At the rev-vdW-DF2 level, the elementary step CH₃CH₂OH* → CH₃CH₂O* + H* on EtCp-covered Mo(110) (2.3 EtCp nm⁻²) (1.75 nm² cell) (remark: this method missed its lab check on clean surfaces' barriers) shows an activation barrier from the adsorbed reactant of 0.16 eV and a reverse activation barrier from the separately adsorbed products of 1.91 eV.
At the rev-vdW-DF2 level, Rh(100): cyclo[C(CHCH)CH(O)CHCHCH]* → cyclo[C(CHC)CH(O)CHCHCH]* + H* (remark: this method missed its lab check) shows an activation barrier from the adsorbed reactant of 0.59 eV.
At the rev-vdW-DF2 level, the reaction RuCp2* → Ru(cyclo[CCHCHCHCH])(Cp)* + H* on Ru(0001) precovered with 7.5 CO per nm² (1.59 nm² cell) (remark: this method missed its lab check on clean surfaces' barriers) shows an activation barrier from the adsorbed reactant of 0.42 eV and an energy of the transition state less that on the clean surface, both relative to the gas of -0.28 eV.
According to r2SCAN+rVV10//rev-vdW-DF2, the reaction Ir(acac)(CO)₂* → Ir(CH₃C(O)CC(CH₃)O)(CO)₂* + H* on Ir(211) precovered with 7.7 NH per nm² (1.82 nm² cell, acac: acetylacetonate) (remark: the same calculation in rev-vdW-DF2 missed its lab check on clean surfaces' barriers; it may split as it lands; the barrier may be far too high, as the path may not begin at the reactant's lowest pose) has an activation barrier from the adsorbed reactant of 0.70 eV.
At the RPBE//rev-vdW-DF2 level, the dissociation of adsorbed CH₃NNH into adsorbed CH₃NN and H on Pt(111) shows an activation barrier from the adsorbed reactant of 0.72 eV and an energy of the transition state relative to the gas-phase reactant of 0.10 eV.
At the r2SCAN+rVV10//rev-vdW-DF2 level, the reaction NiCp2* → Ni(Cp)* + (Cp)* on Ni/Si-terminated NiSi(111) precovered with 5.2 CH3 per nm² (1.54 nm² cell) (remark: the same calculation in rev-vdW-DF2 missed its lab check on clean surfaces' barriers; a lower path, on which other bonds change too, may exist; DFT didn't follow the whole path; the saddle is mainly another motion than the bond's breaking) shows an activation barrier from the adsorbed reactant of 1.77 eV and an energy of the transition state relative to the gas-phase reactant of 1.40 eV.
At the optB88-vdW//rev-vdW-DF2 level, the reaction AlH2(EtCp)* → AlH(EtCp)* + H* on Al-terminated NiAl(100) (remark: the same calculation in rev-vdW-DF2 missed its lab check; an adsorbate's ring lies on the surface, and has nearly left its metal) shows an activation barrier from the adsorbed reactant of 0.69 eV.
According to RPBE//rev-vdW-DF2, the reaction Co(iPr-amd)2* → Co(iPr-amd)* + iPr-amd* on Co/Si-terminated CoSi(100) precovered with 14.1 Si per nm² (1.56 nm² cell, iPr-amd: N,N'-diisopropylacetamidinate) (remark: the barrier may be far too high, as the path may not begin at the reactant's lowest pose; the path may rise further; only an estimate, as no saddle converged; may be bound too weakly, as this method favours another spin; the reactant is unbound in this method, so this means little) has an activation barrier from the adsorbed reactant of 0.38 eV.